formula & symmetry & case & method & net magnetization [μB per atom] \\
\hline
orthorhombic Nb3MoO8 & Cmmm & -3% equibiaxial strain in (100), other strain components zero & r2SCAN & 0.21 \\